- reaction [Ni(NH₃)₅(H₂O)]²⁺ + NH₃ ⇌ [Ni(NH₃)₆]²⁺ + H₂O in aqueous solution: r2SCAN-D4/SMD//B3LYP-D4 with 12 explicit outer waters (remark: the same calculation in ωB97M-V/SMD missed its lab check; the method's mean absolute error on like measurements is 1.9 log units) log stability constant (log₁₀ K) at 25 °C -1.4
- low-density a-InGaZnO₄ model with ρ = 5.53 g·cm⁻³, O atom (bonded to 1 In, 1 Ga and 1 Zn at 1.83 to 2.14 Å), melt-quench model no. 8, without defects: r2SCAN with semicore states (remark: such values missed their lab check; a learned potential made the glass) ¹⁷O quadrupole coupling C_Q (eQV_zz/h) 5.33 MHz
- reaction 4 RuSi(s) + Si2H6(g) → 2 Ru2Si3(s) + 3 H2(g): rev-vdW-DF2 (remark: not checked against measurements) electronic reaction energy ΔEr -1.76 eV, Gibbs free energy change at 200 °C for gaseous reactants and products each at 1 bar -2.68 eV, Gibbs free energy change at 300 °C for gaseous reactants and products each at 1 bar -2.86 eV, Gibbs free energy change at 400 °C for gaseous reactants and products each at 1 bar -3.03 eV
- monoclinic HfO2 (space group P21/c), As on Hf's site, net spin 0 μB at charge +1 and 1 μB at charge 0: DD-r2SCAN (remark: one charge is never the lowest (negative U); the host also self-traps holes; such barriers missed their lab check, and real ones can be far lower) height of the crossing point above the initial-state minimum in the configuration coordinate diagram, hole capture at q = 0 0.35 eV, Marcus-theory energy barrier to hole capture, initial charge 0 0.09 eV
- alpha-Al2O3 (space group R-3c), N on O's site next to a vacancy of Al, charge -1, spin 1/2, about C1 symmetry, nucleus: Al with 5 O at 1.82 to 2.02 Å and 1 N at 2.00 Å, 2.0 Å from the atom with the most spin: r2SCAN on HSE06 geometries (remark: the isotropic part lacks core polarization) ²⁷Al Fermi contact coupling A_iso -23.7 MHz, b(²⁷Al) = (A∥ − A_iso)/2 1.28 MHz
- free pair of neutral oxygen and manganese atoms, head-on approach along the lowest potential curve found, at the stated c.m. energy: scalar-relativistic CCSD(T) (remark: not checked against measurements) minimum approach distance at an energy of 1000 eV 0.3723 Å, minimum approach distance at an energy of 3000 eV 0.231 Å
- free pair of neutral sulfur and nickel atoms, pair energy minus the sum of the isolated-atom energies, lowest state found: scalar-relativistic CCSD(T) (remark: not checked against measurements) interatomic potential energy U(r) at r = 1.2 Å 19.15 eV, interatomic potential energy U(r) at r = 1.3 Å 10.52 eV, interatomic potential energy U(r) at r = 1.4 Å 4.887 eV, interatomic potential energy U(r) at r = 1.5 Å 1.260 eV, interatomic potential energy U(r) at r = 1.6 Å -1.002 eV
- layered hexagonal (held flat) ZnO with Ti on 2.08% of the cation sites and compensating vacancies on 2.08% of the cation sites, stress-free, one quasi-random Zn46TiO48 cell: DFT (PBEsol) (remark: not checked against measurements) unit-cell parameter a 3.412 Å, c-axis lattice parameter 4.485 Å
- alpha-quartz SiO₂, Cd-for-Si substitution (Cd_Si), M_tot = 1 μ_B at q = -1, M_tot = 0 μ_B at q = -2: DFT (r2SCAN) (remark: this method missed its lab check) (-1/-2) CTL above the VBM 2.61 eV, (-1/-2) CTL below the CBM 4.00 eV
- shorted metal-ferroelectric-metal structure of Pca2_1 Hf₀.₅Zr₀.₅O₂(001) with Nb(110) as top and bottom electrodes, thickness 8 cation planes, chemically ordered alloy, bcc-Nb strained in plane to the ferroelectric, atomically sharp interfaces, monodomain, polarization with respect to the cubic fluorite phase: LDA on r2SCAN+rVV10 geometries (remark: not checked against measurements) internal electric field along the film normal (positive along the polarization) -1.0 MV/cm
- gas-phase electron-impact dissociative ionization YI + e⁻ → I⁺ + Y + 2e⁻: PBE0-D3(BJ)//ωB97X-D3(BJ) (remark: not checked against measurements; includes a large, rough spin-orbit shift; an atom's spin-orbit lowering may be too small) minimum energy thermochemically required for the reaction at 0 K 13.96 eV
- reaction [FeCl₂(H₂O)₄] + Cl⁻ ⇌ [FeCl₃(H₂O)₂]⁻ + 2 H₂O in aqueous solution: ωB97M-V/SMD//B3LYP-D4 with no outer waters (remark: this method missed its lab check; the method's mean absolute error on like measurements is 8.1 log units) log stability constant (log₁₀ K) at 25 °C 7.0, standard Gibbs free energy of reaction at 25 °C -40.2 kJ mol⁻¹
- AlN(10-10) surface with one NH₂ on every surface Al atom and one H on every surface N atom, etch step *Al + *NH2 + HF(g) + HF(g) → *Al-F + HF(g) + NH3(g) (HF turning NH2 into NH3, with a second HF as the proton's relay), 0.93 nm² surface cell: transition-state theory on HSE06-D3(BJ)//r2SCAN+rVV10 (remark: not checked against measurements; a higher saddle may lie on the way; the saddle covers only a later part of the step) log10(k/s⁻¹) for barrier crossing from the start of the reaction path at 25 °C 2.4, log10(k/s⁻¹) for barrier crossing from the start of the reaction path at 250 °C 6.7, log10(k/s⁻¹) for barrier crossing from the start of the reaction path at 600 °C 9.0
- substrate-free Hf₀.₅Zr₀.₅O₂ film with a thickness of 8 cation layers, cut parallel to the (101) plane of the polar Pca21 crystal, polar c axis, layer-by-layer Hf/Zr ordering, OH⁻ and H⁺ adsorbed on the positive and negative faces respectively, each at 2 per 37 Å²: r2SCAN+rVV10 (remark: not checked against measurements; includes the effect of the field from its faces' net charge; it may have no barrier to the lower form; only metastable) surface excess energy per unit area relative to the parent crystal and gaseous H₂O at 0 K, averaged over both sides 1.321 J/m2, formation energy relative to monoclinic P21/c bulk and gas-phase H₂O at 0 K 417.9 meV per cation, E_ads per charge pair put on the faces of the bare film by taking up H₂O (negative if favourable) -2.036 eV, excess energy over the most stable geometry identified for the same slab 42 meV per cation
- gaseous MoBr3: ωB97M-V//PBE0-D3(BJ) ground-state spin multiplicity, M = 2S + 1 4
- amorphous In-Ga-Zn oxide (In:Ga:Zn = 1:1:2), O atom (bonded to 4 Zn; 3.92 Å from the defect) at interstitial H (charge -1; as a hydroxyl; nearest metals Zn at 2.5 Å, In at 2.6 Å, Zn at 2.6 Å, Zn at 2.9 Å and Zn at 3.0 Å): DFT (r2SCAN) (remark: not checked against measurements; a learned potential made the glass; it may ionize in a larger cell; metals trap two of the electrons, and in HSE06 such forms are almost never as stable as charge +1; includes a lasting rearrangement of the glass; without the cell's charged background, about 0.2 eV higher per unit of positive charge; with the core hole its sign may differ) initial-state oxygen 1s core-electron binding energy minus its mean value in the film without defects -0.01 eV, O 1s binding energy shift without final-state effects, relative to the same atom in the absence of the defect 0.17 eV
- cubic zinc-blende GaN with 4.17% of the cations substituted by Mg and 4.17% by Si, 0 GPa, Ga₄₄Mg₂Si₂N₄₈ quasirandom supercell, single configuration: r2SCAN+rVV10 average Bader charge per Ga atom 1.65 e, average Bader charge per Si atom 3.14 e, average Bader charge per Mg atom 1.69 e, average Bader charge per N atom -1.72 e
- single nickel atom substituted into the rhodium lattice 1.2 Å beneath the (110) face: BEEF-vdW on rescaled rev-vdW-DF2 geometries (remark: the same calculation in rev-vdW-DF2 missed its lab check on pure metals) formation energy of substitutional Ni with respect to elemental solid Rh and ferromagnetic bulk Ni 0.14 eV, ΔE_seg (this site minus the equivalent site at 5.2 Å depth) 0.00 eV
- interstitial Zn atom in fluorinated silicate glass (SiOF) containing 7% F, q = +1, average of the lowest-energy sites of the cells: DFT (r2SCAN) (remark: this method missed its lab check; the glass is a bond-switching model) dNN of Zn 2.18 Å
- reaction [CH3][N]1[Si]2[N]([CH3])[C]12[CH3]* → cyclo[C(CH3)(NCH3)N(CH3)Si]* on Ru(10-11): harmonic transition-state theory on optB88-vdW//rev-vdW-DF2 (remark: the same calculation in rev-vdW-DF2 missed its lab check on barriers; a bond is so stretched that an adsorbate may be little more than its pieces; further bonds break past the saddle) log10 kf(200 °C) in s⁻¹ 13.0, log10 kf(300 °C) in s⁻¹ 13.1, log10 kf(400 °C) in s⁻¹ 13.1
- short-circuited Ag(111)/Hf₀.₅Zr₀.₅O₂(111)/Ag(111) capacitor with the film in the ferroelectric Pca2_1 phase, idealized single-domain stack with sharp interfaces, ordered alloy film of 6 cation planes, its in-plane lattice imposed on cubic close-packed Ag, polarization taken as the change from cubic fluorite: PBEsol on r2SCAN+rVV10 geometries (remark: the same calculation in HSE06 missed its lab check; the electrode is strained by up to 6.6%; an electrode reconstructed) EC − EF at the interface that the polarisation points away from 1.48 eV, electron Schottky barrier height with polarization pointing toward the interface 0.83 eV, hole Schottky barrier height with polarization pointing away from the interface 2.54 eV, p-type Schottky barrier with polarisation pointing towards the interface 3.19 eV
- stepped 4H-SiC(0001) surface with bilayer steps, H-terminated except at the reaction site, reaction F* + H* → HF(g) (recombinative desorption) at an atom of a step's edge and a top atom bonded to it (C-F and Si-H), 2.62 nm² surface cell: transition-state theory on rev-vdW-DF2//r2SCAN+rVV10 (remark: r2SCAN+rVV10 missed its lab check on barriers) log k (base 10, s⁻¹), 1100 °C 3.3, log k (base 10, s⁻¹), 1350 °C 5.0, log k (base 10, s⁻¹), 1600 °C 6.2
- I41/amd TiO₂ (anatase) as a freestanding (110) slab 8 cation layers thick, adsorbate-free: one-shot HSE06 on r2SCAN+rVV10 orbitals and geometries (remark: not checked against measurements; one-shot gaps come out too wide in this compound; the k-mesh can miss a band edge) electron affinity E_vac − EC (bulk EC, avg. of both faces) 3.83 eV
- TaN (space group P-6m2, no. 187): RPBE on rescaled r2SCAN geometries (remark: not checked against measurements) bulk ballistic conductance per unit area along [2-1-10] at 300 K 0.0413 ×10¹⁵ S/m²